Compound & Symmetry & Case & Functional & Remark & ΔE$_{sub}$ [eV] \\
\hline
Mo$_3$P & #5 & sulfur incorporated on the phosphorus sublattice, 1 in 8 & PET-MAD-S 1.6 (machine-learned potential) & - & 0.8 \\
AgInGa5 & P4/mmm & Mg substituting for Ag, 1 in 8 & BEEF-vdW & doubtful: it includes the strain energy of another functional's geometry & -0.5 \\
AlAs$_4$In$_3$ & #8 & titanium incorporated on the aluminum sublattice (site 2 of 2), 1 in 6 & r2SCAN+rVV10 & - & 0.5 \\
CN$_2$OSn$_2$ & #56 & phosphorus incorporated on the oxygen sublattice, 1 in 8 & r2SCAN+rVV10 & doubtful: it includes the strain energy of another functional's geometry & 5.5 \\